First-principles data

According to HSE06 (partly with r2SCAN force constants) + T-matrix and Boltzmann transport, As on Zn's site in wurtzite ZnO in P63mc (charge +3, no free-carrier scattering, averaged over directions) (remark: the same calculation in r2SCAN missed its lab check on dopants that give free carriers; the defect's scattering is probably a little low) has a lattice thermal conductivity at 300 K (1e17 defects/cm³) of 54.0 W/(m K), a lattice thermal conductivity at 300 K (1e18 defects/cm³) of 53.1 W/(m K), a lattice thermal conductivity at 300 K (1e19 defects/cm³) of 46.3 W/(m K), a lattice thermal conductivity at 300 K (1e20 defects/cm³) of 27.8 W/(m K) and a lattice thermal conductivity at 300 K (1e21 defects/cm³) of 11.3 W/(m K).